Crystal, Case, Theory, Remark, "log k (base 10, k in s⁻¹) for the surface reaction from the adsorbed state at 250 °C"
"amorphous SiO2 with 4.1 OH per nm², carrying the product of Ru(chd)(CO)3 → Ru(chd)(CO)2* + CO", "reaction Ru(chd)(CO)2* + H2 → RuH(CO)2(chd·H)*, supercell area 1.45 nm², p_gas = 10 Pa", transition-state theory on ωB97M-V//r2SCAN+rVV10, not checked against measurements; one patch of a glass that a learned potential made; the precursor's own reaction is doubtful; the slab has a lower form; with estimated vibrations, -7.1